At the an estimate of Ce³⁺'s light (r2SCAN+U ΔSCF and a learned potential's force constants) level, Sr2YSbO6 in P21/c shows a predicted Stokes shift ΔS of the Ce³⁺ activator of 0.32 eV and an estimated FWHM of each of the two Ce³⁺ emission bands at room temperature of 267 meV.

At the an estimate of Ce³⁺'s light (r2SCAN+U ΔSCF and a learned potential's force constants) level, rhombohedral Ba2PbB6O12 in R-3 shows a predicted Stokes shift ΔS of the Ce³⁺ activator of 0.35 eV and an estimated FWHM of each of the two Ce³⁺ emission bands at room temperature of 243 meV.